| formula | symmetry | theory | result |
|---|---|---|---|
| BaNiIrGa | R3m | r2SCAN meta-GGA | ε2^inter(3 eV) 9.7; ε2^inter(5 eV) 3.1 |
| Ca2Zn15In2 | R-3m | r2SCAN meta-GGA | reflectivity for light of wavelength 450 nm 75 %; reflectivity for light of wavelength 550 nm 73 %; reflectivity for light of wavelength 633 nm 72 %; reflectivity for light of wavelength 650 nm 71 % |
| La2MgAg3Al4 | P-4m2 | r2SCAN meta-GGA | reflectance dip wavelength 520 nm; reflectance at the dip minimum 50 % |
| Ni3Cu2Al3 | P-1 | r2SCAN meta-GGA | resistivity–mean free path product along the worst axis 14.8 ×10⁻¹⁶ Ω m² |
| Pr4Si3S12 | R3c | r2SCAN meta-GGA | VB1–VB2 splitting 0.01 eV |
| Mg6Bi3Sb | Cmc21 | r2SCAN+rVV10 | calculated E_gap 0.79 eV |
| VPd2Pt3 | P21/m | r2SCAN meta-GGA | unscreened plasma frequency 3.09 eV; RMS Fermi velocity 2.49 ×10⁵ m/s; ρλ 14.0 ×10⁻¹⁶ Ω m²; ωp,min 2.48 eV; Drude plasma energy (maximum over directions) 3.44 eV; ρλ product along the best axis 11.6 ×10⁻¹⁶ Ω m² |
| Ba2CaGa3Sn4 | P-4m2 | r2SCAN meta-GGA | bandwidth of hyperbolic dispersion 0.00 eV; avg. Im ε_inter for λ from 800 to 2500 nm 29 |
| MnV4S8 | P63/mmc | HSE06 hybrid DFT | calculated E_gap 0.88 eV |
| Bi2CuF12 | P-1 | r2SCAN+U+rVV10 | magnitude of the Cu quadrupole coupling constant 138 MHz; max. NQR freq. (Cu) 76.1 MHz |
| CrZrTi2S6 | R3 | r2SCAN meta-GGA | bulk modulus B0 89 GPa |
| Y2NbRh5Ga2 | P4/mbm | r2SCAN meta-GGA | Fermi-level density of states 0.37 per eV per atom |
| C18H14N4O2 | P-1 | r2SCAN+rVV10 | single-crystal elastic constant C44 6.3 GPa; single-crystal elastic constant C55 7.9 GPa; single-crystal elastic constant C66 10.6 GPa; single-crystal elastic constant C14 -2.5 GPa; single-crystal elastic constant C15 -0.3 GPa; single-crystal elastic constant C16 5.6 GPa |
| CuMnTeO6 | Pc | r2SCAN+U | average net Bader charge per Cu atom 1.36 e; average net Bader charge per Mn atom 2.06 e; average net Bader charge per Te atom 3.43 e; average net Bader charge per O atom -1.14 e |
| BiCuW2O8 | P-1 | r2SCAN meta-GGA | hydrostatic pressure coefficient of the energy gap -36.5 meV/GPa; calculated band gap volume deformation potential 2.92 eV; calculated hydrostatic deformation potential of the lowest direct gap (dE/d ln V) 1.91 eV; hydrostatic bulk modulus 79.9 GPa |
| RbKLiI3 | C2/m | r2SCAN+rVV10 | number of electrons in occupied 4p states per Rb atom 6.0; band center ε_4p − E_VBM of occupied Rb states -9.70 eV; number of electrons in occupied 3p states per K atom 6.0; band center ε_3p − E_VBM of occupied K states -12.63 eV; number of electrons in occupied 5p states per I atom 5.7; band center ε_5p − E_VBM of occupied I states -0.92 eV |